Computed values

ordered CaTlSBr0.5Cl0.5 (Pm, monoclinic) by vdW-DF-C09 (remark: doubtful: it includes the strain energy of another functional's geometry) → enthalpy of mixing ΔH_mix from the R3m end members CaTlSCl and CaTlSBr 1.168 meV per atom
Ta2W3S10 (P1, triclinic), Se substitutional on S (site 10 of 10), substitution level 1/20 by HISS → DOS near E_F (about ±0.4 eV) 0.205 states/eV per atom
HfZr2S3Se3 (R3, rhombohedral), ultrathin sheet, 1-layer-thick film by r²SCAN+rVV10 (remark: doubtful) → electron affinity χ 5.1 eV
CaLaAgTe3 (P21/m), (010) surface, 8.7 Å film by HSE12s (remark: doubtful: it includes the strain energy of another functional's geometry) → γ_surf 0.7 J m⁻²